crystal & space group & system & theory & result & experiment \\
\hline
Tl2InSbSe4 & R-3m & - & DFT (r2SCAN) & density 7.12 g/cm³; energy above competing phases 23 meV/atom; cohesive energy 2.92 eV/atom & - \\
BAs & P6₃mc, No. 186 & carriers: holes & PBEsol, with HSE06's band energies & acoustic phonons' share of the holes' resistance, to the nearest 5% 40 %; holes' density-of-states mass on HSE06's bands 0.37 mₑ & - \\
PbYBiZrO6 & P1 & - & hybrid DFT (HSE06) & calculated band gap 3.0 eV & - \\
Mg₃V₂O₈ & R3̄m, No. 166 & - & hybrid DFT (HSE06) & formation energy -2.7 eV/atom & - \\
CsNi₂Ge₂ & I4/mmm, No. 139 & - & DFT (r2SCAN) & net magnetic moment 0.0 μB/atom & - \\
As4S3 & P21/m & - & DD-r2SCANH with spin-orbit coupling & calculated band gap 3.3 eV & - \\
ordered Hg₀.₅Zn₀.₅Te & Ibam, No. 72 & - & an optimally tuned hybrid (PBE-based, with a spin-orbit correction) & calculated excess of the least direct gap over the band gap, by the optimally tuned hybrid 0.00 eV & - \\
PbSi₂O₆ & P4₂/mnm, No. 136 & - & r2SCAN+rVV10 & volume 10 Å³/atom & - \\
Ca₂AgBiTe₄ & Cmmm, No. 65 & - & r2SCAN+rVV10 & density 6.14 g/cm³; energy above competing phases 33 meV/atom; cohesive energy 3.55 eV/atom & - \\
Sr₆Nb₇O₂₁ & R3̄, No. 148 & - & r2SCAN+rVV10 & least plasma energy over polarisations 3.80 eV; ratio of the second-greatest to the greatest of the three principal plasma energies 1; share of sunlight that a flat surface absorbs 41 %; transmittance of daylight through a film 10 nm thick 98 %; plasmonic quality −ε1/ε2 at 633 nm 2.07; reflectance at 633 nm 64 % & - \\
BeSiP₂ & Pna2₁, No. 33 & - & DFT (r2SCAN) & bulk modulus 99 GPa & - \\
Ga₂Se₃ & C2/m, No. 12 & temperature: 300 & r2SCAN+rVV10 & lattice thermal conductivity along c at 300 K by the Boltzmann equation in r2SCAN 1.02 W/(m K) & Ga2Se3 (phase not stated): thermal conductivity = 0.005 W/(cm K) (298 K, lattice part) \\
Ga₂SnSe₃ & R3m, No. 160 & - & hybrid DFT (HSE06) & calculated least direct gap 1.59 eV; calculated band gap with spin-orbit coupling 1.41 eV & - \\
Lu₃S₄ & Cmmm, No. 65 & start: r²SCAN & G0W0 from r2SCAN & lifetime of electrons at 2 eV by G0W0 4.3 fs; inelastic mean free path of electrons at 2 eV by G0W0 2.3 nm; inelastic mean free path of electrons at 5 eV by G0W0 0.7 nm & - \\
Be₂Ge₅N₈ & P2₁/m, No. 11 & - & DFT (PBEsol) & density 5.21 g/cm³; energy above competing phases 64 meV/atom & - \\
Cs2HfWB2O9 & P212121 & - & DFT (r2SCAN) & bulk modulus 29 GPa & - \\